compound  case  functional  remark  EB(Mo 3d5/2) (EF = 0, calibrated to one experimental line) [eV]  Mo 3d5/2 binding energy shift relative to the substrate peak [eV]  Mo 3d5/2 BE shift from the substrate line (initial-state part only) [eV]  screening component of the substrate-referenced molybdenum 3d5/2 binding-energy shift [eV]
half-monolayer (2×1) phase of O in triply coordinated sites on Mo(110)  surface Mo atom (bonded to O and 10 Mo, and to Br of the adsorbate; 1.1 Å below the adsorbate-free surface's top heavy atom) beside reacted HBr (split into Br (on Mo) and H (on Mo)), coverage 0.89 per nm²  r2SCAN ΔSCF on r2SCAN+rVV10 geometries  other products may be lower  228.10  0.20  0.34  -0.14